{"formula": "V2WMo5", "sg": "I4/mmm", "xc": "DFT-r2SCAN", "mean Bader charge (V) [e]": 0.75, "mean Bader charge (W) [e]": -0.31, "mean Bader charge (Mo) [e]": -0.24}
{"formula": "CuGaTe₄Zn₂", "sg": "#121", "xc": "DFT-HSE06", "theoretical band gap [eV]": 1.77}
{"formula": "Fe₅V₂", "sg": "#139", "xc": "DFT-r2SCAN", "log moment slope with log volume": 1.33, "hydrostatic bulk modulus [GPa]": 155}
{"formula": "Ag₃AtS", "sg": "#4", "xc": "r2SCAN+rVV10", "mean Bader basin volume (Ag) [Å³]": 20.3, "mean Bader basin volume (S) [Å³]": 20.7, "mean Bader basin volume (At) [Å³]": 42.3}
{"formula": "Au₆In₂Sb", "sg": "#164", "xc": "DFT-r2SCAN", "unscreened plasma energy of free electrons [eV]": 7.03, "least unscreened plasma energy over polarisations [eV]": 5.83, "lowest plasmon [eV]": 9.87, "plasmonic quality −ε1/ε2 at 633 nm": 0.92, "sunlight absorbed by an opaque piece [%]": 21, "daylight through a 10 nm film [%]": 22}
{"formula": "Br₃CeCl", "sg": "#74", "xc": "r2SCAN+rVV10", "theoretical least direct gap [eV]": 0.88}
{"formula": "Na4CuMo3O12", "sg": "P-1", "xc": "r2SCAN+U", "largest spin moment within a sphere [μB]": 0.73}
{"formula": "Ac₂CN₂S₂", "sg": "#12", "xc": "DFT-r2SCAN", "hole mass (at 7° from the normal to the bc plane) [m_e]": 0.70, "hole mass (along b) [m_e]": 1.8, "hole mass (at 7° from c) [m_e]": 4.0}
{"formula": "Mn₅Sb₄", "sg": "#87", "xc": "DFT-r2SCAN", "field gradient Vzz (Sb) [×10²¹ V/m²]": -6.85, "field gradient's asymmetry (Sb)": 0.01, "quadrupole coupling size (Sb) [MHz]": 90.0, "highest NQR line (Sb) [MHz]": 27.0}
{"formula": "Cs4AuSF", "sg": "I4mm", "xc": "r2SCAN+rVV10", "volume [Å³ per atom]": 38.2}
{"formula": "W5N6", "sg": "P63/mcm", "xc": "DFT-r2SCAN", "formation energy [eV per atom]": -0.51}
{"formula": "K3Na8Fe(NO3)2(SO4)6·6H2O", "sg": "R-3", "xc": "r2SCAN+U+rVV10", "mean Bader basin volume (K) [Å³]": 19.2, "mean Bader basin volume (Na) [Å³]": 8.4, "mean Bader basin volume (Fe) [Å³]": 7.5, "mean Bader basin volume (N) [Å³]": 6.1, "mean Bader basin volume (H) [Å³]": 1.9, "mean Bader basin volume (S) [Å³]": 3.5}
{"formula": "CrGeRuO6", "sg": "P42nm", "xc": "r2SCAN+U", "electron density of states mass [m_e]": 2.7, "effective density of conduction states at 300 K [per cm³]": 1.1e+20, "distance to the next conduction band of its spin [eV]": 0.16, "distance to the conduction bottom of the other spin [eV]": 1.92, "hole mass [m_e]": 2.3, "hole density of states mass [m_e]": 4.8}
{"formula": "Bi₂CoO₆Ti", "sg": "#6", "xc": "DFT-HSE06", "theoretical least direct gap [eV]": 2.51, "theoretical band gap with spin-orbit coupling [eV]": 2.11}
{"formula": "CuTe₄V₂", "sg": "#227", "xc": "r2SCAN+rVV10", "magnetic moment [μB per atom]": 0.52}
{"formula": "CrCuNaSe₃", "sg": "#11", "xc": "DFT-HSE06", "theoretical band gap [eV]": 0.00}